{"compound": "SnSe2", "space_group": "I-42d", "system": "on the lattice of SnS2", "method": "DFT-PBEsol", "average distance from each atom to its closest neighbor [Å]": 2.536, "average distance from the Se site to its 2 nearest neighbors [Å]": 2.536}
{"compound": "TaMnP", "space_group": "P4/nmm", "system": "in the VMnP lattice", "method": "DFT-PBE", "average distance from each atom to its closest neighbor [Å]": 2.350, "average distance from the Ta site to its 9 nearest neighbors [Å]": 2.619}
{"compound": "ScAlN2", "space_group": "Pna21", "system": "(100) biaxial strain, ε∥ = -2.25%, ε⊥ = 0", "method": "DFT-PBEsol", "average distance from each atom to its closest neighbor [Å]": 1.902, "smallest first-neighbour distance of nitrogen [Å]": 1.845, "maximum first-shell bond length around nitrogen [Å]": 2.148}
{"compound": "Y3Sc3FeSb2", "space_group": "Amm2", "system": "+2% strain along the [010] axis, no transverse cell relaxation", "method": "DFT (r2SCAN)", "average distance from each atom to its closest neighbor [Å]": 2.893, "smallest first-neighbour distance of iron [Å]": 2.655, "maximum first-shell bond length around iron [Å]": 2.909}
{"compound": "TaP", "space_group": "I41md", "system": "shear strain of +3.38% between the [100] and [001] directions", "method": "DFT-PBEsol", "average distance from each atom to its closest neighbor [Å]": 2.497, "smallest first-neighbour distance of phosphorus [Å]": 2.484, "maximum first-shell bond length around phosphorus [Å]": 2.535}
{"compound": "MgZn4S5", "space_group": "R3m", "system": "(0001) biaxial strain, ε∥ = +3%, ε⊥ = 0", "method": "DFT (LDA)", "average distance from each atom to its closest neighbor [Å]": 2.338, "smallest first-neighbour distance of sulfur [Å]": 2.323, "maximum first-shell bond length around sulfur [Å]": 2.463}
{"compound": "Li2SeP", "space_group": "R-3m", "system": "in the Ag2SeP lattice", "method": "DFT-PBEsol", "average distance from each atom to its closest neighbor [Å]": 2.593, "average distance from the Li site to its 6 nearest neighbors [Å]": 2.641}
{"compound": "Ga5PAs3Sb", "space_group": "Cm", "system": "in the In5PAs3Sb lattice", "method": "DFT (r2SCAN)", "average distance from each atom to its closest neighbor [Å]": 2.616, "average distance from the Ga site to its 4 nearest neighbors [Å]": 2.668}
{"compound": "Sc2YAlN4", "space_group": "P4/mmm", "system": "in the Sc2InAlN4 lattice", "method": "DFT-PBEsol", "average distance from each atom to its closest neighbor [Å]": 2.094, "average distance from the Y site to its 6 nearest neighbors [Å]": 2.289}
{"compound": "chalcopyrite CuGaTe2", "space_group": "I-42d", "system": "+1.5% strain along the [001] axis, no transverse cell relaxation", "method": "DFT-PBE", "average distance from each atom to its closest neighbor [Å]": 2.628, "smallest first-neighbour distance of copper [Å]": 2.605, "maximum first-shell bond length around copper [Å]": 2.605}
{"compound": "NbTi2MoS8", "space_group": "P-6m2", "system": "+1.6% strain along the [11-20] axis, no transverse cell relaxation", "method": "PBE+D3(BJ)", "average distance from each atom to its closest neighbor [Å]": 2.427, "smallest first-neighbour distance of niobium [Å]": 2.456, "maximum first-shell bond length around niobium [Å]": 2.466}
{"compound": "FePtPdNi", "space_group": "Pmmm", "system": "(010) biaxial strain, ε∥ = -4.5%, ε⊥ = 0", "method": "DFT-PBEsol", "average distance from each atom to its closest neighbor [Å]": 2.508, "smallest first-neighbour distance of platinum [Å]": 2.508, "maximum first-shell bond length around platinum [Å]": 2.625}
{"compound": "AuCuIn2O4", "space_group": "C2/m", "system": "-2.4% strain along the [100] axis, no transverse cell relaxation", "method": "DFT-PBEsol", "average distance from each atom to its closest neighbor [Å]": 1.966, "smallest first-neighbour distance of indium [Å]": 2.158, "maximum first-shell bond length around indium [Å]": 2.177}
{"compound": "YScAl4N6", "space_group": "Cm", "system": "in the YScGa4N6 lattice", "method": "DFT (r2SCAN)", "average distance from each atom to its closest neighbor [Å]": 1.977, "average distance from the Al site to its 4 nearest neighbors [Å]": 1.936}
{"compound": "SrBaZr2O6", "space_group": "P4/mmm", "system": "in the SrPbZr2O6 lattice", "method": "DFT (r2SCAN)", "average distance from each atom to its closest neighbor [Å]": 2.239, "average distance from the Ba site to its 12 nearest neighbors [Å]": 2.963}
{"compound": "Ga2PSb", "space_group": "R3m", "system": "on the lattice of In2PSb", "method": "DFT-PBEsol", "average distance from each atom to its closest neighbor [Å]": 2.586, "average distance from the Ga site to its 4 nearest neighbors [Å]": 2.685}
{"compound": "TaSnS3Se", "system": "nanosheet, ε_biax = +2% in plane", "method": "DFT-PBEsol", "average distance from each atom to its closest neighbor [Å]": 2.484, "vertical distance between the top and bottom atoms [Å]": 2.924, "smallest first-neighbour distance of tantalum [Å]": 2.348, "maximum first-shell bond length around tantalum [Å]": 2.667}
{"compound": "zinc-blende HgSe", "space_group": "F-43m", "system": "on the lattice of CdSe", "method": "DFT-PBE", "average distance from each atom to its closest neighbor [Å]": 2.684, "average distance from the Hg site to its 4 nearest neighbors [Å]": 2.684}
{"compound": "Zn2SSe", "space_group": "R3m", "system": "+1.6% strain along the [0001] axis, no transverse cell relaxation", "method": "DFT-PBEsol", "average distance from each atom to its closest neighbor [Å]": 2.365, "smallest first-neighbour distance of sulfur [Å]": 2.336, "maximum first-shell bond length around sulfur [Å]": 2.365}
{"compound": "SrMgPt6O8", "space_group": "Pm-3", "system": "on the lattice of CaMgPt6O8", "method": "DFT-PBE", "average distance from each atom to its closest neighbor [Å]": 2.121, "average distance from the Sr site to its 8 nearest neighbors [Å]": 2.693}
{"compound": "MgS", "space_group": "F-43m", "system": "+1.5% strain along the [111] axis, no transverse cell relaxation", "method": "DFT (r2SCAN)", "average distance from each atom to its closest neighbor [Å]": 2.462, "smallest first-neighbour distance of magnesium [Å]": 2.462, "maximum first-shell bond length around magnesium [Å]": 2.471}
{"compound": "Ga2AlP2As", "space_group": "P3m1", "system": "(0001) biaxial strain, ε∥ = -3.6%, ε⊥ = 0", "method": "DFT-PBE", "average distance from each atom to its closest neighbor [Å]": 2.348, "smallest first-neighbour distance of aluminum [Å]": 2.340, "maximum first-shell bond length around aluminum [Å]": 2.438}
{"compound": "willemite-II Si3N4", "space_group": "I-43d", "system": "-1.5% biaxial strain in the (111) plane, other dimensions held", "method": "DFT-PBE", "average distance from each atom to its closest neighbor [Å]": 1.736, "smallest first-neighbour distance of silicon [Å]": 1.734, "maximum first-shell bond length around silicon [Å]": 1.744}
{"compound": "GeCP2H5I3", "space_group": "Amm2", "system": "on the lattice of SnCP2H5I3", "method": "DFT (r2SCAN)", "average distance from each atom to its closest neighbor [Å]": 1.787, "average distance from the Ge site to its 2 nearest neighbors [Å]": 2.675}
{"compound": "MoPb2", "space_group": "P6422", "system": "-2.25% strain along the [1-100] axis, no transverse cell relaxation", "method": "DFT-PBEsol", "average distance from each atom to its closest neighbor [Å]": 2.944, "smallest first-neighbour distance of lead [Å]": 2.941, "maximum first-shell bond length around lead [Å]": 3.764}
{"compound": "RhCuAl2", "space_group": "Fm-3m", "system": "+2.25% shear strain between [001] and [110]", "method": "DFT-PBE", "average distance from each atom to its closest neighbor [Å]": 2.569, "smallest first-neighbour distance of aluminum [Å]": 2.567, "maximum first-shell bond length around aluminum [Å]": 2.630}
{"compound": "MnGaAlS4", "system": "sheet, +3% uniaxial strain in its plane, at right angles to a shortest lattice vector", "method": "DFT-PBE", "average distance from each atom to its closest neighbor [Å]": 2.325, "vertical distance between the top and bottom atoms [Å]": 9.107, "smallest first-neighbour distance of aluminum [Å]": 2.202, "maximum first-shell bond length around aluminum [Å]": 2.371, "lateral strain ε_lat (in-plane) [%]": -1.146}
{"compound": "V2N", "space_group": "I41/amd", "system": "shear strain of +1.12% between the [110] and [001] directions", "method": "DFT-PBEsol", "average distance from each atom to its closest neighbor [Å]": 1.928, "smallest first-neighbour distance of nitrogen [Å]": 1.928, "maximum first-shell bond length around nitrogen [Å]": 1.985}
{"compound": "CsMnI3", "space_group": "P63/mmc", "system": "(0001) biaxial strain, ε∥ = -3.6%, ε⊥ = 0", "method": "DFT (r2SCAN)", "average distance from each atom to its closest neighbor [Å]": 3.106, "smallest first-neighbour distance of cesium [Å]": 3.993, "maximum first-shell bond length around cesium [Å]": 4.170}
{"compound": "CdZnO2", "space_group": "Cm", "system": "shear strain of +3.38% between the [010] and [100] directions", "method": "DFT (r2SCAN)", "average distance from each atom to its closest neighbor [Å]": 2.042, "smallest first-neighbour distance of cadmium [Å]": 2.159, "maximum first-shell bond length around cadmium [Å]": 2.236}
{"compound": "Sc3In2Al3N8", "space_group": "C2/m", "system": "shear strain of +3.38% between the [100] and [010] directions", "method": "DFT-PBEsol", "average distance from each atom to its closest neighbor [Å]": 2.106, "smallest first-neighbour distance of nitrogen [Å]": 2.021, "maximum first-shell bond length around nitrogen [Å]": 2.367}
{"compound": "In3Al3PAs5", "space_group": "P3m1", "system": "(0001) biaxial strain, ε∥ = +3%, ε⊥ = 0", "method": "DFT (LDA)", "average distance from each atom to its closest neighbor [Å]": 2.511, "smallest first-neighbour distance of indium [Å]": 2.611, "maximum first-shell bond length around indium [Å]": 2.647}